First-principles data

Task: estimate the HSE06 result for Hf2ZrN4(0 1 1) in Cmcm (N-terminated, with N, Hf, N, Zr and Hf beneath, from the bulk band edges).
Answer: EA 5.17 eV